formula & symmetry & functional & remark & formation energy referenced to the Pm-3m phases of ScAl$_{3}$ and ZrAl$_{3}$ [meV/atom] \\
\hline
ZrSc2Al9 & P-3m1 & DFT-HSE06 & doubtful: it includes the strain energy of another functional's geometry & -1.87 \\